Within ωB97M-V//ωB97X-D3(BJ), the gas-phase dissociative electron attachment e⁻ + GaCl$_2$(hfac) → GaCl$_2$ + hfac⁻ (hfac: hexafluoroacetylacetonato) (remark: not checked against measurements) is found to have a 0 K thermochemical threshold energy of 0.36 eV.

Within B2GP-PLYP-D3(BJ)//ωB97X-D3(BJ), the reaction Fe(OAc)$_3$(g) + e⁻ → Fe(OAc)$_2$⁺(g) + OAc(g) + 2e⁻ (remark: not checked against measurements) is found to have a 0 K thermochemical threshold energy of 11.07 eV.

Within r2SCAN-D4//ωB97X-D3(BJ), the gas-phase ion-pair formation e⁻ + YH(OiPr)2 → Y(OiPr)2⁺ + H⁻ + e⁻ (remark: not checked against measurements) is found to have a 0 K thermochemical threshold energy of 7.40 eV.

Within CCSD(T)//ωB97X-D3(BJ), the gas-phase dissociative electron attachment e⁻ + NbEtCl4 → NbCl4 + C2H5⁻ (remark: not checked against measurements; some of this molecule's thresholds have a large triples correction) is found to have a 0 K thermochemical threshold energy of 1.87 eV.

the gas-phase dissociative ionization e⁻ + BMe2(dmae) → BMe(dmae)⁺ + CH3 + 2 e⁻ (dmae: 2-dimethylaminoethoxo) was studied in r2SCAN-D4//ωB97X-D3(BJ) (remark: not checked against measurements), where its 0 K thermochemical threshold energy equals 7.61 eV.

the gas-phase ion-pair formation e⁻ + MgPh2 → MgPh⁺ + Ph⁻ + e⁻ was studied in B2GP-PLYP-D3(BJ)//ωB97X-D3(BJ) (remark: not checked against measurements), where its 0 K thermochemical threshold energy equals 8.60 eV.

the gas-phase dissociative electron attachment e⁻ + GaCpMe2 → GaMe2 + Cp⁻ was studied in CCSD(T)//ωB97X-D3(BJ) (remark: not checked against measurements), where its 0 K thermochemical threshold energy equals 1.23 eV.

the gas-phase dissociative electron attachment e⁻ + YCl2(OtBu) → YCl(OtBu)⁻ + Cl was studied in r2SCAN-D4//ωB97X-D3(BJ) (remark: not checked against measurements), where its 0 K thermochemical threshold energy equals 4.38 eV.

the gas-phase dissociative electron attachment e⁻ + Ti(OMe)4(OMe2) → Ti(OMe)3(OMe2) + OCH3⁻ was studied in PBE0-D3(BJ)//ωB97X-D3(BJ) (remark: not checked against measurements), where its 0 K thermochemical threshold energy equals 2.36 eV.

the gas-phase dissociative ionization e⁻ + Ti(vinyl)4 → Ti(vinyl)3 + C2H3⁺ + 2 e⁻ was studied in CCSD(T)//ωB97X-D3(BJ) (remark: not checked against measurements), where its 0 K thermochemical threshold energy equals 11.38 eV.

the gas-phase dissociative ionization e⁻ + SiCl3(OiPr) → SiCl2(OiPr)⁺ + Cl + 2 e⁻ was studied in CCSD(T)//ωB97X-D3(BJ) (remark: not checked against measurements), where its 0 K thermochemical threshold energy equals 11.87 eV.

Within ωB97M-V//ωB97X-D3(BJ), the gas-phase ion-pair formation e⁻ + Sc(NMe2)3 → Sc(NMe2)2⁺ + NMe2⁻ + e⁻ (remark: not checked against measurements) is found to have a 0 K thermochemical threshold energy of 8.55 eV.

the gas-phase dissociative ionization e⁻ + MnCp(CO)(OH2) → MnCp(OH2) + CO⁺ + 2 e⁻ was studied in PBE0-D3(BJ)//ωB97X-D3(BJ) (remark: not checked against measurements; a ground state's spin is unsure), where its 0 K thermochemical threshold energy equals 15.15 eV.

Within CCSD(T)//ωB97X-D3(BJ), the formation of the TiF$_3$(OH$_2$)⁺/F⁻ ion pair in electron collisions with free TiF$_4$(OH$_2$) molecules (remark: not checked against measurements; some of this molecule's thresholds have a large triples correction) is found to have a 0 K thermochemical threshold energy of 9.67 eV.

the gas-phase dissociative electron attachment e⁻ + SbCl2(NHtBu) → SbCl2 + NHtBu⁻ was studied in CCSD(T)//ωB97X-D3(BJ) (remark: not checked against measurements), where its 0 K thermochemical threshold energy equals 1.95 eV.

Within B2GP-PLYP-D3(BJ)//ωB97X-D3(BJ), the gas-phase dissociative electron attachment e⁻ + ScEt2(OH) → ScEt2⁻ + OH (remark: not checked against measurements) is found to have a 0 K thermochemical threshold energy of 4.96 eV.